First-principles data

According to r²SCAN, Ba2LaPdO6 (space group Fm-3m) has a N_5d(E_F) of Ba in states/(eV·Ba atom) of 0.095, a N_5d(E_F) of La in states/(eV·La atom) of 0.039, a N_4f(E_F) of La in states/(eV·La atom) of 0.047, a N_4d(E_F) of Pd in states/(eV·Pd atom) of 1.65 and a N_2p(E_F) of O in states/(eV·O atom) of 0.57.
According to r²SCAN, La6Pd13Cd4 (space group Im-3m) has a N_5d(E_F) of La in states/(eV·La atom) of 0.53, a N_4f(E_F) of La in states/(eV·La atom) of 0.050, a N_4d(E_F) of Pd in states/(eV·Pd atom) of 0.091 and a N_4d(E_F) of Cd in states/(eV·Cd atom) of 0.005.
According to r2SCAN+U, NiV11O18 (space group P1) has a N_3d(E_F) of Ni in states/(eV·Ni atom) of 0.034, a N_3d(E_F) of V in states/(eV·V atom) of 0.47 and a N_2p(E_F) of O in states/(eV·O atom) of 0.089.
At the r²SCAN level, BaPd2Sn (space group Pmmn) shows a N_5d(E_F) of Ba in states/(eV·Ba atom) of 0.53, a N_4d(E_F) of Pd in states/(eV·Pd atom) of 0.36, a N_5s(E_F) of Sn in states/(eV·Sn atom) of 0.051 and a N_5p(E_F) of Sn in states/(eV·Sn atom) of 0.89.
At the r²SCAN level, type-I clathrate Ba4Au3Ge20 shows a N_5d(E_F) of Ba in states/(eV·Ba atom) of 0.19, a N_5d(E_F) of Au in states/(eV·Au atom) of 0.17, a N_4s(E_F) of Ge in states/(eV·Ge atom) of 0.042 and a N_4p(E_F) of Ge in states/(eV·Ge atom) of 0.26.
At the r2SCAN+rVV10 level, Ca2SbS (space group R-3m) shows a N_3d(E_F) of Ca in states/(eV·Ca atom) of 0.15, a N_5s(E_F) of Sb in states/(eV·Sb atom) of 0.006, a N_5p(E_F) of Sb in states/(eV·Sb atom) of 1.13 and a N_3p(E_F) of S in states/(eV·S atom) of 0.009.
At the r²SCAN level, Zr3Ga3Al (space group C2/m) shows a N_4d(E_F) of Zr in states/(eV·Zr atom) of 0.82, a N_4s(E_F) of Ga in states/(eV·Ga atom) of 0.007, a N_4p(E_F) of Ga in states/(eV·Ga atom) of 0.13 and a N_3p(E_F) of Al in states/(eV·Al atom) of 0.10.
According to r²SCAN, La2ZnAl (space group Pmm2) has a N_5d(E_F) of La in states/(eV·La atom) of 0.95, a N_4f(E_F) of La in states/(eV·La atom) of 0.12, a N_3d(E_F) of Zn in states/(eV·Zn atom) of 0.016 and a N_3p(E_F) of Al in states/(eV·Al atom) of 0.48.
According to r²SCAN, Ca2Ru3B5 (space group C2) has a N_3d(E_F) of Ca in states/(eV·Ca atom) of 0.20, a N_4d(E_F) of Ru in states/(eV·Ru atom) of 0.35 and a N_2p(E_F) of B in states/(eV·B atom) of 0.13.
According to r²SCAN, Ta2PtCu (space group Pmm2) has a N_5d(E_F) of Ta in states/(eV·Ta atom) of 0.87, a N_5d(E_F) of Pt in states/(eV·Pt atom) of 0.28 and a N_3d(E_F) of Cu in states/(eV·Cu atom) of 0.13.
According to r²SCAN, Ca3AuZn2 (space group P4/mmm) has a N_3d(E_F) of Ca in states/(eV·Ca atom) of 0.63, a N_5d(E_F) of Au in states/(eV·Au atom) of 0.045 and a N_3d(E_F) of Zn in states/(eV·Zn atom) of 0.006.
At the r²SCAN level, YCu4P3 (space group P4/mmm) shows a N_4d(E_F) of Y in states/(eV·Y atom) of 0.22, a N_3d(E_F) of Cu in states/(eV·Cu atom) of 0.065 and a N_3p(E_F) of P in states/(eV·P atom) of 0.16.